First-principles data

When a sheet of Li2HfBr6 [P-31m] (2 layers) is calculated with r²SCAN+rVV10, the E_vac − E_VBM is 7.63 eV.
When a substitutional Ti impurity at the Mg site (Ti_Mg) in MgC₂ [P4₂/mnm] (sublattice concentration 1/16) is calculated with mBEEF, the total magnetic moment per cell is 2 μB and the largest on-site spin moment is 1.357 μB.
When an atomically thin sheet of kermesite (Sb₂OS₂) (2L) is calculated with rev-vdW-DF2, the E_vac − E_VBM is 5.43 eV.
When VTe5 [Cmcm] is calculated with HSE06+D3(BJ), the mean density of states in a window of roughly ±0.4 eV centred on EF is 0.183 states/eV per atom and the largest on-site spin moment is 1.826 μB.